{"formula": "S substituting for Ni at the Σ5 (210)[001] symmetric tilt grain boundary in CsCl-type NiAl", "case": "2.73 solute atoms per nm²", "xc": "r2SCAN + Landauer transport", "remark": "this method missed its lab check on pure metals' clean boundaries; the solute changed the boundary's structure; may not be converged", "excess specific resistance relative to the clean boundary [fΩ m²]": 0.376, "ASR (area-specific resistance) [fΩ m²]": 1.19, "mean electron reflectance [%]": 54.8, "Landauer conductance per unit area [×10¹⁵ S/m²]": 0.4596}
{"formula": "polar o-phase of HfO2 (Pca2_1) with Sn substituting 6.25% of the cations and 1.56% of the O sites left vacant without charge compensation", "case": "no applied stress, one quasirandom Hf30Sn2O63 supercell, lowest-energy route found for polarity inversion of 32 f.u., path unconstrained", "xc": "r2SCAN+rVV10", "remark": "the saddle is unconfirmed", "volume per cation at the transition state [Å^3]": 32.87, "calculated VBM–CBM gap (at the transition state) [eV]": 3.1}
{"formula": "orthorhombic-phase Hf0.5Zr0.5O2 layer contacted on both sides by tungsten (001)", "case": "W atom (bonded to 13 W at 2.66 to 3.27 Å and 1 Zr at 3.58 Å; 1.5 Å into the electrode from the electrode's outer plane that the polarization points away from) in a stack", "xc": "PBEsol ΔSCF on r2SCAN geometries", "remark": "atoms' shifts narrowly missed their lab check; one small model of the interface", "W 4f7/2 XPS peak position in binding energy (EF = 0, calibrated to one measured peak) [eV]": 31.06, "XPS binding-energy shift of W 4f referenced to the average line in the electrode's interior [eV]": 0.03, "W 4f XPS shift (initial-state part, referenced to the average peak position inside the electrode) [eV]": -0.02, "W 4f final-state shift (screening part only) relative to the electrode-interior mean [eV]": 0.05}
{"formula": "(10-17)[1-210] symmetric tilt grain boundary of hcp Ru", "xc": "r2SCAN + Landauer transport", "remark": "this method missed its lab check; may not be converged", "ASR (area-specific resistance) [fΩ m²]": 0.687, "mean electron reflectance [%]": 54.3, "Landauer conductance per unit area [×10¹⁵ S/m²]": 0.7902}